Simulation summary

## Mn2CoO6 in C2/m, #12
r2SCAN+U+rVV10 results
K_0: 79 GPa

## GdMgZn2 in Fm-3m
DFT (r2SCAN) results
Gd 5d partial density of states at the Fermi level per eV per Gd atom: 0.63
Gd 4f partial density of states at the Fermi level per eV per Gd atom: 0.041
Zn 3d partial density of states at the Fermi level per eV per Zn atom: 0.007

## Zr2CAs in P63/mmc, #194
DFT (r2SCAN) results
plasma frequency ω_p: 4.19 eV
Fermi velocity v_F (rms): 4.58 ×10⁵ m/s
bulk resistivity × electron mean free path: 13.5 ×10⁻¹⁶ Ω m²
minimum unscreened plasma frequency: 2.48 eV
maximum Drude plasma frequency: 4.82 eV
resistivity scaling figure of merit ρλ for the best axis: 10.2 ×10⁻¹⁶ Ω m²

## C5H4N2O5Sr in P21/c
r2SCAN+rVV10 results
B/G: 2.34
v_l: 5.54 km s⁻¹
shear-wave speed c_s: 2.89 km s⁻¹
Debye velocity: 3.24 km s⁻¹
Debye characteristic temperature: 451 K
minimum lattice thermal conductivity: 1.4 W/(m K)

## MnRb3Cl6 in P21/c, #14
r2SCAN+U+rVV10 results
enthalpy of formation: -1.86 eV/atom

## V2Cr4O9 in P-3c1, #165
r2SCAN+U results
per-atom electron population of the occupied Cr(3d) states: 4.1
barycentre of the filled part of the Cr 3d band referenced to the valence band edge E_v: -2.94 eV
per-atom electron population of the occupied V(3d) states: 3.1
barycentre of the filled part of the V 3d band referenced to the valence band edge E_v: -2.21 eV
per-atom electron population of the occupied O(2p) states: 5.0
barycentre of the filled part of the O 2p band referenced to the valence band edge E_v: -4.40 eV

## CaMg3Ag2 in P63/mmc
DFT (r2SCAN) results
wavelength of the reflectance dip: 520 nm
R at the reflectance dip: 72 %

## lutetium oxysulfate (Lu2O2(SO4)) in C2/c, #15
r2SCAN shifted to the HSE06 gap results
refractive index along a* (λ = 589 nm): 1.86
refractive index along the c axis at 589 nm: 1.91
b-axis refractive index at 589 nm: 1.91

## SnTiS4 in C2/m, #12
r2SCAN+rVV10 results
real permittivity ε′ at 633 nm: 10
imaginary permittivity ε″ at 633 nm: 8.0

## PuLiI3 in P21/m, #11
r2SCAN+rVV10 results
minimum Li–I interatomic distance: 2.72 Å
minimum Pu–I interatomic distance: 3.14 Å

## Mn8TaTi3 in P3m1, #156
DFT (r2SCAN) results
average Bader volume of Ti: 11.3 Å^3
average Bader volume of Ta: 17.9 Å^3
average Bader volume of Mn: 14.8 Å^3

## MoSeS3Cl in P-1
r2SCAN with spin–orbit coupling results
r2SCAN+SOC band gap: 1.65 eV